Calculated properties

Compound; Space group; Case; lab value; Method; Remark; Result
Fe5CoPtMn; P4/mmm, No. 123; -; -; GGA-PBEsol; doubtful; volume 11.4 Å^3/atom
cubic indium digermanate; -; uniaxially strained by +1.2% along [111]; unstrained In2Ge2O7 (C2/m): band gap 4.43 eV; HSE06@PBE; -; theoretical energy band gap 2.64 eV
IrCoCu4Al6; P2/m; at 12 GPa; -; GGA-PBEsol; -; "lattice constant a 4.786 Å; lattice constant b 4.600 Å; lattice parameter c 6.861 Å; theoretical density 7.338 g/cm3; mean nearest-neighbor separation 2.431 Å; minimum first-shell distance around Cu 2.294 Å"
Sc2GeSiO7; Cm, No. 8; -; -; SevenNet-0 (machine-learned potential); -; ΔH_f -2.89 eV/atom
SMoO6; P4212, No. 90; -; -; MACE-MPA-0 (machine-learned potential); without LO-TO splitting; highest optical phonon frequency at Γ 1200 cm^-1
ordered HfGe0.5Si0.5O4; I-4, No. 82; -; -; GGA-PBE; -; "lattice constant a 4.819 Å; lattice parameter c 10.56 Å; theoretical density 7.932 g/cm3; mean nearest-neighbor separation 1.798 Å; minimum first-shell distance around O 1.675 Å; first-shell O bond distance (max.) 1.786 Å"
Ag3CuI4; P-43m, No. 215; +2.4% equibiaxial strain in (110), other strain components zero; -; r²SCAN; doubtful: it includes the strain energy of another functional's geometry; strain energy E_s 14.64 meV per atom
orthorhombic zinc silicon nitride; Pna21, No. 33; +0.5% (001) biaxial strain; -; SevenNet-l3i5 (machine-learned potential); -; "strain energy E_s 0.726 meV per atom; mean biaxial stress (tension positive) 2.177 GPa"
perovskite yttrium orthochromite; -; -; ordered moment 3 μB (orthorhombic perovskite, for Cr, neutron diffraction); HSE; not the ground state; maximum site-projected spin moment 2.854 Bohr magnetons
ordered MgSn0.5Ge0.5N2; Pc, No. 7; uniaxially strained by -2% along [001]; -; GGA-PBEsol; -; "harmonic mean of the directional hole effective masses 0.507 m0; strain energy E_s 2.971 meV per atom; longitudinal stress in uniaxial tension (+) or compression (−) -3.570 GPa"
Sr2PbRuO6; P4/mmm, No. 123; -; -; r²SCAN; -; theoretical energy band gap 0.00 eV
C; Fd-3m; -1% uniaxial strain along [110]; unstrained C (cubic, Fd-3m): static permittivity 5.7; r²SCAN; -; total (electronic + ionic) dielectric constant 5.8
ZnGePSb; Pmm2; -; -; GGA-PBEsol; -; theoretical energy band gap 0.00 eV
alpha-Hg2MoO4; C2/c; +0.8% uniaxial strain along [001]; -; r²SCAN+rVV10; -; theoretical energy band gap 1.84 eV
tin(II) oxide; -; 2D sheet, biaxial in-plane strain ε = +2%; -; GGA-PBEsol; without LO-TO splitting; highest optical phonon frequency at Γ 505 cm^-1
platinum disulphide; -; 2D sheet; -; CHGNet 0.3.0 (machine-learned potential); without LO-TO splitting; highest optical phonon frequency at Γ 312 cm^-1